Simulation summary

Task: estimate the DFT-r2SCAN result for Fe_Hf at the (111) CTB with a cation twin plane in HfN (space group Fm-3m, #225) (remark: not checked against measurements; the reference site may not be converged).
Answer: E_seg at the site nearest the fault plane, negative for binding 0.696 eV, minimum segregation energy among sites near the fault, negative if attractive 0.110 eV and change in fault energy per 1% of sites, estimated for a dilute random solid solution 14.6 mJ/m²

Task: estimate the rev-vdW-DF2 result for Co/Si-terminated CoSi(100) with one Co atom 0.1 Å below the surface replaced by Nb (remark: this method missed its lab check on pure metals).
Answer: segregation energy relative to the equivalent site 4.3 Å below the surface (negative if this site is favored) -1.42 eV

Task: estimate the DFT-r2SCAN result for Cr substituting for Ru at an intrinsic stacking fault (ISF) on (111) in Ru (space group Fm-3m, #225) (remark: not checked against measurements).
Answer: E_seg at the site nearest the fault plane, negative for binding 0.019 eV and minimum segregation energy among sites near the fault, negative if attractive -0.037 eV

Task: estimate the r²SCAN (VASP) result for Li interstitial at the (111) ISF in InP (space group F-43m, #216) (in the q = +1 charge state) (remark: not checked against measurements; uncertain by about 0.005 eV from the potential step across the fault).
Answer: minimum segregation energy over sites in the planar fault, for the side of the polar fault on which the defect has the lower energy, negative if bound to the fault 0.193 eV and dopant segregation energy at the most favorable site near the fault, taken from the side of the polar fault with the lower dopant energy, negative values meaning segregation is favored -0.001 eV

Task: estimate the RPBE on rescaled rev-vdW-DF2 geometries result for Si/Ti-terminated Ti5Si3(0001) with one Si atom 2.6 Å below the surface replaced by S (remark: the same calculation in rev-vdW-DF2 missed its lab check on pure metals; reference state: not fully relaxed).
Answer: segregation energy relative to the equivalent site 5.1 Å below the surface (negative if this site is favored) -0.02 eV

Q: What does PBEsol on r²SCAN geometries give for Ag substituting for Zn at an intrinsic stacking fault (ISF) on (111) in SZn (space group F-43m, #216) (in the q = -1 charge state) (remark: not checked against measurements)?
A: The dopant segregation energy at the site closest to the fault plane, taken from the side of the polar fault with the lower dopant energy, negative values meaning segregation is favored is 0.010 eV and the dopant segregation energy at the most favorable site near the fault, taken from the side of the polar fault with the lower dopant energy, negative values meaning segregation is favored is -0.005 eV.

Q: What does r²SCAN (VASP) give for Zr substituting for C at an intrinsic stacking fault (ISF) on (111) in C (space group Fd-3m, #227) (in the q = 0 charge state) (remark: not checked against measurements; a lower structure may be missing)?
A: The E_seg at the site nearest the fault plane, negative for binding is -0.953 eV and the change in fault energy per 1% of sites, estimated for a dilute random solid solution is -22.7 mJ/m².

Task: estimate the RPBE on r²SCAN geometries result for Pd on Pt's site at the top of the slip by 1/6[11-2] on (111) in Pt (space group Fm-3m) (remark: not checked against measurements).
Answer: E_seg at the site nearest the fault plane, negative for binding -0.009 eV and minimum segregation energy among sites near the fault, negative if attractive -0.012 eV